First-principles data

compound; symmetry; functional; result
tetragonal La-Pt-Ga-Al compound LaPt2GaAl; P4/nmm; r²SCAN; "quadrupole coupling size (Ga) 13.4 MHz; highest NQR line (Ga) 6.71 MHz; field gradient Vzz (Al) -0.55 ×10²¹ V/m²; field gradient's asymmetry (Al) 0.00; quadrupole coupling size (Al) 1.96 MHz; highest NQR line (Al) 0.589 MHz"
monoclinic C13H14ClNO2S2; P21; r2SCAN+rVV10; "quadrupole coupling size (Cl) 67.6 MHz; highest NQR line (Cl) 33.9 MHz"